First-principles data

At the the RPA on a reaction (on r²SCAN's orbitals, with some energies from r²SCAN) level, BeMnF6 (space group Cc, No. 9) (reaction: cathode_Li) (remark: from its rivals and with the correction of another form of a product) shows a mean voltage with Li down to 1.5 V by the RPA of 3.51 V.